gas-phase dissociative ionization e⁻ + SiHMeCl2 → SiMeCl2 + H⁺ + 2 e⁻ / ωB97M-V//ωB97X-D3(BJ) (remark: not checked against measurements) / thermochemical onset at 0 K: 17.41 eV
breaking of the silicon–silicon bond in SiH2(OH)-Si(SiH3)(GeH3)2 (a molecular model of SiGe) by reaction with liquid water, direct mechanism in pure water, no adduct, 3 extra explicit H2O / PBE0-D3(BJ)/SMD//B3LYP-D4 (remark: this method missed its lab check) / G(reactant complex) − G(separated reactants) at 25 °C: 10.4 kJ mol⁻¹ / Gibbs energy of the first transition state relative to the separated reactants (Si-O forms, Si-Si breaks and 2 H transfers, 25 °C): 76.6 kJ/mol / Gibbs free energy of the intermediate (bond cleaved, new group on the central atom) relative to the separated reactants at 25 °C: 52.8 kJ mol⁻¹ / Gibbs energy ΔG of transition state 2 (transfer of hydrogen) relative to the infinitely separated reactants at 25 °C: 51.3 kJ mol⁻¹ / G(product complex) − G(separated reactants) at 25 °C: -54.3 kJ mol⁻¹